r2SCAN run on amorphous form of InGaZnO₄, O atom (bonded to 3 In and 1 Zn at 2.05 to 2.21 Å), defect-free quenched configuration #5 (remark: such values missed their lab check; a learned potential made the glass) finished: nuclear quadrupole coupling constant C_Q of ¹⁷O = 1.90 MHz, EFG asymmetry parameter η = 0.76